First-principles data

Formula & Case & Method & Remark & Result \\
\hline
Si(111) covered by 1 ML H (one per top Si atom) & etch step (*Si)SiH2F + HCl(g) → *SiH + SiH2ClF(g) (HCl breaking the last Si-Si back bond), A = 1.15 nm² per surface cell & HSE06-D3(BJ)//r2SCAN+rVV10 & not checked against measurements & adsorption energy before reaction (negative if bound) -0.25 eV; reaction energy (from the separated reactants to the separated products) -0.63 eV; reaction energy (from the separated reactants to the adsorbed products, before desorption) -0.88 eV; desorption energy of the gaseous product 0.26 eV \\
Ge(110), with one H on each top Ge atom & etch step (*Ge)(*GeH)2GeH + HBr(g) → (*Ge)(*GeH)2GeBr + H2(g) (HBr replacing H), 1.36 nm² cell & rev-vdW-DF2//r2SCAN+rVV10 & not checked against measurements & adsorption energy before reaction (negative if bound) -0.17 eV; reaction energy (from the separated reactants to the separated products) -0.95 eV; reaction energy (from the separated reactants to the adsorbed products, before desorption) -0.35 eV \\